DFT results

a-InGaZnO4 at a low density of 5.53 g/cm³, Zn atom (bonded to 4 O; 3.67 Å from the defect) at an O vacancy holding one H (charge -1; as H on metal; the missing O was bonded to 1 In, 1 Ga and 2 Zn; nearest metals Zn at 1.9 Å, Ga at 1.9 Å, In at 2.3 Å, Zn at 2.4 Å and Ga at 3.5 Å) by r²SCAN (remark: not checked against measurements; a learned potential made the glass; it may ionize in a larger cell; metals trap two of the electrons, and in HSE06 such forms are almost never as stable as charge +1; without the cell's charged background, about 0.2 eV higher per unit of positive charge; with the core hole its sign may differ) → ΔEB(Zn 1s, initial state) with respect to the pristine-film Zn average 0.17 eV, Zn 1s binding energy shift in the initial-state approximation, relative to the same atom without the defect 0.29 eV